DFT results

TaNbCN (P6̄m2, hexagonal), superlattice with 2/2 periodicity; DFT-PBEsol; density 11.35 g/cm³; mean distance to the nearest neighbour 2.215 Å; lattice constant a 2.979 Å; lattice constant c 11.42 Å; mean distance from N to its 6 nearest neighbours 2.238 Å; mean distance from C to its 6 nearest neighbours 2.232 Å
Ti-Au compound TiAu (P6̄m2, hexagonal), superlattice with 1/1 periodicity; DFT-PBE; density 11.63 g/cm³; mean distance to the nearest neighbour 2.852 Å; lattice constant a 2.978 Å; lattice constant c 4.551 Å; mean distance from Au to its 12 nearest neighbours 2.915 Å; mean distance from Ti to its 12 nearest neighbours 2.915 Å
NiIr (P4/mmm), 1 + 1 superlattice; DFT-PBE; density 16.34 g/cm³; mean distance to the nearest neighbour 2.602 Å; lattice constant a 2.666 Å; lattice constant c 3.588 Å; mean distance from Ir to its 12 nearest neighbours 2.624 Å; mean distance from Ni to its 12 nearest neighbours 2.624 Å
Cd₂ZnSeSTe (Pmn2₁, orthorhombic), superlattice with 2/2 periodicity; DFT-PBE; density 5.159 g/cm³; mean distance to the nearest neighbour 2.572 Å; lattice constant a 4.287 Å; lattice constant b 8.697 Å; lattice constant c 18.26 Å; mean distance from S to its 4 nearest neighbours 2.557 Å
Pd-Au-Sn-Bi compound PdAuSn₄Bi₄ (C2, monoclinic), superlattice with 1/1 periodicity; DFT-r2SCAN; density 9.893 g/cm³; mean distance to the nearest neighbour 2.865 Å; lattice constant a 6.649 Å; lattice constant b 12.21 Å; lattice constant c 6.674 Å; β of the conventional cell 90.75 °
TiNbCu2Al4 (P-4m2); DFT-PBE; density 5.144 g/cm³; mean distance to the nearest neighbour 2.684 Å; lattice constant a 3.795 Å; lattice constant c 8.425 Å; mean distance from Cu to its 12 nearest neighbours 2.785 Å
Pb2HfZrO6 (P4mm), 1 + 1 superlattice; DFT-PBEsol; density 9.115 g/cm³; mean distance to the nearest neighbour 2.134 Å; lattice constant a 4.107 Å; lattice constant c 8.426 Å; mean distance from Hf to its 6 nearest neighbours 2.077 Å; mean distance from Zr to its 6 nearest neighbours 2.092 Å
silver lithium bismuth antimonide Ag₂Li₄BiSb (P4/nmm, tetragonal), superlattice with 2/2 periodicity; DFT-PBEsol (remark: doubtful: the cells may differ in a second way, such as a distortion that only some of them made, so their differences needn't come from the stated change); density 6.717 g/cm³; mean distance to the nearest neighbour 2.866 Å; lattice constant a 4.323 Å; lattice constant c 15.19 Å; mean distance from Sb to its 8 nearest neighbours 2.843 Å; mean distance from Bi to its 8 nearest neighbours 2.912 Å
barium tantalum tin oxide Ba₂TaSnO₆ (Fm3̄m, cubic), superlattice with 1/1 periodicity; DFT-PBEsol; density 7.489 g/cm³; mean distance to the nearest neighbour 2.208 Å; lattice constant a 8.409 Å; mean distance from Sn to its 6 nearest neighbours 2.217 Å; mean distance from Ta to its 6 nearest neighbours 1.987 Å
HfSeS (P-3m1), 2 + 2 superlattice; PBE+D3(BJ); density 7.009 g/cm³; mean distance to the nearest neighbour 2.605 Å; lattice constant a 3.661 Å; lattice constant c 11.82 Å; mean distance from Se to its 3 nearest neighbours 2.657 Å; mean distance from S to its 3 nearest neighbours 2.553 Å [measured: HfSeS (CdI2 type, P-3m1): a = 3.682 Å]
ordered Hf₀.₅Zr₀.₅S₂ (P3̄m1, trigonal), superlattice with 2/2 periodicity; PBE+D3(BJ); density 5.088 g/cm³; mean distance to the nearest neighbour 2.546 Å; lattice constant a 3.616 Å; lattice constant c 22.94 Å; mean distance from Zr to its 6 nearest neighbours 2.553 Å; mean distance from Hf to its 6 nearest neighbours 2.540 Å
Mn-Fe-Co-Ni compound Mn₂Fe₂CoNi (P4mm, tetragonal), superlattice with 1/1 periodicity; DFT-PBEsol; density 8.551 g/cm³; mean distance to the nearest neighbour 2.386 Å; lattice constant a 2.774 Å; lattice constant c 8.560 Å; mean distance from Co to its 8 nearest neighbours 2.422 Å; mean distance from Ni to its 8 nearest neighbours 2.446 Å
MnCoPdNi (Pmmm); DFT-PBEsol; density 9.678 g/cm³; mean distance to the nearest neighbour 2.552 Å; lattice constant a 3.602 Å; lattice constant b 3.616 Å; lattice constant c 3.675 Å; mean distance from Mn to its 12 nearest neighbours 2.568 Å
palladium cobalt silicide PdCoSi₂ (Pmmn, orthorhombic); DFT-PBEsol; density 7.355 g/cm³; mean distance to the nearest neighbour 2.358 Å; lattice constant a 3.015 Å; lattice constant b 3.400 Å; lattice constant c 9.759 Å; mean distance from Co to its 10 nearest neighbours 2.564 Å
tantalum tungsten nitride TaWN (R3̄m, rhombohedral), superlattice with 2/2 periodicity; DFT (LDA); density 17.08 g/cm³; mean distance to the nearest neighbour 2.145 Å; lattice constant a 2.899 Å; lattice constant c 30.34 Å; mean distance from Ta to its 3 nearest neighbours 2.151 Å; mean distance from W to its 3 nearest neighbours 2.139 Å
SnPtSe₂S₂ (P2/m, monoclinic), superlattice with 4/4 periodicity; rev-vdW-DF2; density 6.610 g/cm³; mean distance to the nearest neighbour 2.497 Å; lattice constant a 6.433 Å; lattice constant b 3.725 Å; lattice constant c 22.48 Å; β of the conventional cell 91.33 °